DFT results

gas-phase reaction InCl3(OH2) → InCl3 + H2O; r²SCAN-D4//PBE0-D3(BJ) (remark: this method missed its lab check); bond dissociation enthalpy at 298 K 81.3 kJ/mol
Si(100)-(2×1), with one H on each dimer atom, C atom (in C2H5; bonded to 2 H and C, and to Si of the surface) of reacted C2H4 (turned into C2H5 (with H from the slab, on Si)), coverage 0.85 per nm²; HSE06 ΔSCF on r²SCAN+rVV10 geometries (remark: not checked against measurements; other products may be lower); core-level C 1s binding-energy shift (relative to C bonded to 2 H and C in gaseous C2H4) -2.07 eV
zinc blende Al0.75Sc0.25N doped with 4.17% Gd on the cation sites, cell and ions relaxed to zero stress, single Al34Sc12Gd2N48 SQS cell; r²SCAN+rVV10; effective coordination number of N 3.8; mean bond length of N 1.944 Å
otherwise clean Si(001)-2×1, with its top layer of Ge, reaction BCl* → B* + Cl* (decomposition of an adsorbed fragment; the group's Cl moves to a surface Ge atom that is three or more bonds from its site) bridging neighbouring atoms of two dimers in one row (Ge and Ge), 2.36 nm² cell; RPBE//r²SCAN+rVV10 (remark: r2SCAN+rVV10 missed its lab check on barriers; the surface rearranged as it relaxed); activation barrier 1.17 eV; reverse barrier 0.38 eV
AlMe3 adsorbed on α-cristobalite SiO2(101) with 4.9 Si-H per nm², coverage 0.61 per nm², intact; HSE06-D3//r²SCAN+rVV10 (remark: not checked against measurements; counts from the monomer, though the vapour can be largely dimers); adsorption energy (negative if bound) -0.64 eV
TaSi2 (P6222, No. 180), vacancy-mediated Co diffusion, substitutional on the Ta site, paired with V_Ta; r2SCAN meta-GGA; Bader charge of Co (at the transition state) -0.20 e; magnetic moment of Co (at the transition state) 0.0 μB; relaxation volume (at the transition state) -2.5 Å³; shortest Co-Si distance (at the transition state) 2.42 Å; shortest Co-Ta distance (at the transition state) 2.95 Å
saddle point for the gas-phase MoCl4 + Si2H6 → MoHCl3 + SiH3SiH2Cl ligand-exchange reaction, along the triplet reaction coordinate; ωB97X-D3(BJ); Mo-Cl distance (breaking bond) 2.46 Å; Mo-Cl Mayer bond order (breaking bond) 0.66; Si-H distance (breaking bond) 1.71 Å; Si-H Mayer bond order (breaking bond) 0.36; Mo-H distance (forming bond) 1.72 Å; Mo-H Mayer bond order (forming bond) 0.57
reaction Ir(MeCp)(chd)(g) + 41/3 O2(g) → Ir(s) + 12 CO2(g) + 25/6 H2(g) + 10/3 H2O(g), chd: 1,3-cyclohexadiene; CCSD(T) with measured sublimation enthalpies; reaction enthalpy at 298 K -59.73 eV
isolated neutral Al–Ti diatomic system, lowest-energy state found, with respect to the isolated atoms; scalar-relativistic LDA (remark: not checked against measurements); interaction energy (1.6 Å apart) 3.861 eV; interaction energy (1.8 Å apart) 0.758 eV; interaction energy (2 Å apart) -1.055 eV; interaction energy (2.2 Å apart) -2.042 eV
MoO(PhMe) adsorbed on Mo(110); rev-vdW-DF2; shortest bond from adsorbate Mo to surface Mo 2.43 Å; shortest bond from adsorbate C to surface Mo 2.16 Å; shortest bond from adsorbate O to surface Mo 2.10 Å; longest C-C bond length within the adsorbate 1.51 Å; Mo-C bond length within the adsorbate 2.39 Å; Mo-H bond length within the adsorbate 2.02 Å
amorphous InGaZnO4 (a-InGaZnO4), O vacancy (charge +1; the missing O was bonded to 2 In and 2 Ga; nearest metals In at 2.0 Å, Ga at 2.1 Å, Ga at 2.3 Å, In at 2.6 Å and Zn at 2.9 Å); HSE06 hybrid DFT (remark: not checked against measurements; a learned potential made the glass; it may ionize in a larger cell); energy relative to the mean of the two neighbouring charge states (positive if this form is never stable) 0.41 eV
non-crystalline In–Ga–Zn oxide with [In]:[Ga]:[Zn] = 5:1:6, In atom (bonded to 5 O at 2.08 to 2.31 Å), melt-quench model no. 4, without defects; r²SCAN with semicore states (remark: such values missed their lab check, which had only other elements; a learned potential made the glass; the sign means little, as η is near 1); quadrupole coupling C_Q of ¹¹⁵In -275 MHz